DFT results

crystal; symmetry; case; method; remark; result
vacancy-ordered double perovskite cesium chlorostannate; -; (111) surface plane, 12.4 Å film; PET-OMAD-S+D3(BJ) (machine-learned potential); -; surface energy σ 0.2 J m-2
Ni2Pt; Immm; (001) surface plane, 15.5 Å film; DFT-PBEsol; -; "near-Fermi-level density of states (DOS, window half-width ≈ 0.2 eV) 1.601 states/eV per atom; spin polarization near the Fermi level -65.06 %; maximum spin magnetic moment on a single atom 0.827 μ_B"
FeBC; P6_3mc; (10-10) surface plane, 4.7 Å film; DFT-PBE; -; "near-Fermi-level density of states (DOS, window half-width ≈ 0.2 eV) 0.507 states/eV per atom; spin polarization near the Fermi level -32.55 %; maximum spin magnetic moment on a single atom 2.514 μ_B"
Na3AsSe4; P-42_1c; -; PET-MAD-S 1.6+D3(BJ) (machine-learned potential); -; lowest ω_opt(Γ) (< 0 if imaginary) 24.40 cm^-1
PtCo2Fe3; P4/mmm; (110) surface plane, 3.9 Å film; DFT-r2SCAN; -; net spin moment 2.2 μB/atom
In2SeS; P-3m1; -; MACE-MPA-0+D3(BJ) (machine-learned potential); -; volume 29 Å³ per atom
Pb3S2Se; C2/m; (100) surface, 6.4 Å film; DFT-PBEsol; doubtful; work function 4.3 eV
ordered Sc0.8In0.2N; I4/mmm; (110) surface plane, 9.0 Å film; WC; -; IP 3.6 eV